Computed values

When metaboric acid (#19) is calculated with DFT-PBEsol, the mass density is 2.59 g/cm^3. As measured, HBO2 (cubic, P-43n) has a density of 2.487 g/cm³ (single crystal). We ran DFT-r2SCAN on TiFeSi (#189) and found that its mass density is 5.54 g/cm^3, its signed distance to the hull of all other phases (positive above) is -31 meV atom⁻¹, its crystal binding energy relative to isolated atoms is 5.32 eV atom⁻¹ and its electronic density of states at the Fermi level N(EF) is 0.43 per eV per atom. In experiments on TiFeSi (ordered Fe2P-type superstructure, orthorhombic, Ima2), the density is 5.57 g/cm³ (directly measured density).